{"compound": "W5O12F6", "space_group": "P1", "method": "HSE06", "theoretical E_g^dir [eV]": 3.97}
{"compound": "Sr5CuO3(O2)3", "space_group": "P2/c, #13", "method": "r²SCAN+U+rVV10", "theoretical E_g^dir [eV]": 1.77}
{"compound": "Ba7Bi2Te4", "space_group": "P1, #1", "method": "HSE06", "theoretical E_g^dir [eV]": 1.81, "theoretical E_g (with SOC) [eV]": 1.44}
{"compound": "RbLi4AsI2", "space_group": "P4/mmm", "method": "HSE06", "theoretical E_g^dir [eV]": 2.75}
{"compound": "Ga7As3O18", "space_group": "P21/c, #14", "method": "HSE06", "theoretical E_g^dir [eV]": 3.94, "theoretical E_g (with SOC) [eV]": 3.85}
{"compound": "Ca3Y2S6", "space_group": "C2/m, #12", "method": "HSE06", "theoretical E_g^dir [eV]": 3.38, "theoretical E_g (with SOC) [eV]": 3.03}
{"compound": "Rb3TaTe4", "space_group": "Pnma, #62", "method": "HSE06", "theoretical E_g^dir [eV]": 2.20}
{"compound": "SnSiS3", "space_group": "P1", "method": "r²SCAN+rVV10", "theoretical E_g^dir [eV]": 2.13}
{"compound": "TbHSe", "space_group": "P-6m2, #187", "method": "HSE06", "remark": "4f levels left out", "theoretical E_g^dir [eV]": 2.72, "theoretical E_g (with SOC) [eV]": 2.24}
{"compound": "Li3SbSe4", "space_group": "Pna21", "method": "HSE06", "theoretical E_g^dir [eV]": 2.34, "theoretical E_g (with SOC) [eV]": 2.21}
{"compound": "KY2SbTe2", "space_group": "P-3m1, #164", "method": "HSE06", "theoretical E_g^dir [eV]": 2.02, "theoretical E_g (with SOC) [eV]": 0.47}
{"compound": "Co2Te3O12", "space_group": "Cmm2, #35", "method": "HSE06", "theoretical E_g^dir [eV]": 1.72}